Simulation summary

Formula & Space group & Functional & Remark & Atomic volume [Å³/atom] \\
\hline
Ga2BP2Sb & F222 & MACE-MPA-0 (machine-learned potential) & doubtful: it relaxed to a cell whose proportions differ from the given one's by over 8% & 19.3 \\
spinel MgSc2Se4 & Fd-3m & PET-MAD-S 1.6 (machine-learned potential) & - & 24.9 \\